DFT results

RPBE on rescaled rev-vdW-DF2 geometries run on zinc replacing one host atom in the outermost plane of the molybdenum (110) surface (remark: the same calculation in rev-vdW-DF2 missed its lab check on pure metals) finished: substitution energy (Zn taken from solid Zn, Mo returned to solid Mo) = -0.50 eV, segregation energy (from the like site 4.4 Å deep, negative if this site is favored) = -1.03 eV
RPBE on rescaled rev-vdW-DF2 geometries run on one gallium atom incorporated on the aluminum sublattice of NiAl at 2.1 Å below the Al/Ni-terminated (110) face (remark: the same calculation in rev-vdW-DF2 missed its lab check on pure metals) finished: substitution energy (Ga taken from gaseous GaH3 minus 3/2 H2, Al returned to solid Al) = -0.57 eV, segregation energy (from the like site 4.2 Å deep, negative if this site is favored) = 0.00 eV
RPBE on rescaled rev-vdW-DF2 geometries run on Ga in place of one Si atom 4.5 Å below the Si-terminated hexagonal MoSi2(10-11) surface (remark: the same calculation in rev-vdW-DF2 missed its lab check on pure metals) finished: substitution energy (Ga taken from gaseous GaH3 minus 3/2 H2, Si returned to solid Si) = -0.58 eV
rev-vdW-DF2 run on stepped Ir(211) with one Ir atom at a depth of 0.7 Å replaced by Ga (remark: this method missed its lab check on pure metals) finished: substitution energy (Ga taken from gaseous GaH3 minus 3/2 H2, Ir returned to solid Ir) = -2.91 eV, segregation energy (from the like site 4.6 Å deep, negative if this site is favored) = -1.28 eV
RPBE on rescaled rev-vdW-DF2 geometries run on Cu in place of one Rh atom in the top plane of the Rh(111) surface (remark: the same calculation in rev-vdW-DF2 missed its lab check on pure metals) finished: substitution energy (Cu taken from solid Cu, Rh returned to solid Rh) = -0.04 eV, segregation energy (from the like site 4.3 Å deep, negative if this site is favored) = -0.49 eV